With SevenNet-l3i5 (machine-learned potential), we obtain for La2TiMnS6 [No. 225] a ΔHf of -1.45 eV atom⁻¹.
Calculations on InAlP2 [No. 156] with DFT (PBEsol) yield a static k value of 11.8.
With DFT (PBEsol), we obtain for scandium phosphide (ScP) [No. 194] a VRH shear modulus G of 20.31 GPa and a Hill-averaged Young's modulus of 56.14 GPa.
With DFT (PBE), we obtain for η2-AlCu (biaxial ε∥ = +0.8%, (100) plane) a longest Al–neighbour distance in the first coordination sphere of 3.097 Å and an ε⊥ (normal to the (100) plane) of -0.480 %.